Computed values

Q: What does r2SCAN meta-GGA give for Y₂BiSbSe₆ (space group Pm) (cell parameters taken from Y₂BiSbS₆) (remark: without LO-TO splitting)?
A: The highest zone-center phonon frequency is 234 cm-1.